Simulation summary

r2SCAN+rVV10//rev-vdW-DF2 gives the reaction AlH(CH3)Cl* → AlH(CH3)* + Cl* on Al/Co-terminated CoAl(110) (remark: this method puts whole depositions too far uphill; the slab's lower magnetic state isn't used) a reaction energy at infinite separation of the adsorbed species of -0.51 eV.